Computed values

triclinic LiGdP2S6 (P-1, No. 2) | r²SCAN shifted to the HSE06 gap | RI (long-wavelength limit): 2.30 | ion-clamped dielectric constant: 5.29 | refractive index at a wavelength of 589 nm: 2.40 | optical anisotropy Δn in the long-wavelength limit: 0.211 | 589 nm birefringence: 0.236 | Abbe number V_d: 17